formula & symmetry & system & functional & shortest F-Ti distance [Å] & distance of F from the nearest ideal N site (a vacated one) [Å] \\
\hline
Ti2CN & I41/amd, tetragonal & F at a vacancy trap on the N sublattice, F in 6-fold Ti coordination & r2SCAN & 2.30 & 0.00 \\